First-principles data

ωB97M-V/SMD//B3LYP-D4 run on aqueous Ge–H oxidation of GeF3-H with HO2⁻ as the oxidizing agent, 1 M etchant, +3 explicit H2O, multi-step oxidation (remark: this method missed its lab check; probably too high, as this functional overestimates saddles with a long O-O bond) finished: Gibbs energy of the fifth transition state relative to the separated reactants (H-O forms, Ge-H breaks and O-O breaks, 25 °C) = 34.9 kJ/mol
DLPNO-CCSD(T)/CBS//B3LYP-D4 plus ωB97M-V/SMD solvation run on neutral Si–N hydrolysis of Si(NH2)2F-NHSiH3 (Si3N4 cluster model) in water, 3 additional explicit water molecules, pure water, associative mechanism (remark: this method missed its lab check; the vibrations don't confirm a saddle) finished: G_rel of the 5th TS (Si-N bond scission, T = 25 °C, referenced to separated reactants) = 25.6 kJ/mol
ωB97M-V/SMD//B3LYP-D4 run on the aqueous cleavage of the Si-N bond of Si(NH2)3-N(SiH3)2 (a cluster model of silicon nitride) by HF, 3 further explicit waters, etchant at 1 mol/L, associative path (remark: this method missed its lab check; in ωB97M-V/SMD it lies below a neighboring minimum, so is no barrier from that side) finished: G_rel of the 5th TS (Si-N bond scission, T = 25 °C, referenced to separated reactants) = 7.0 kJ/mol
PBE0-D3(BJ)/SMD//B3LYP-D4 run on reaction of HF with Si(CH3)(NH2)2–NHSiH3 (model compound for SiCN) that cleaves the Si–N linkage in aqueous solution, 3 extra explicit H2O, [etchant] = 1 M, associative pathway (remark: this method missed its lab check; in ωB97M-V/SMD it lies below a neighboring minimum, so is no barrier from that side) finished: Gibbs free energy of TS5 (H transfer) relative to the separated reactants at 25 °C = -5.5 kJ/mol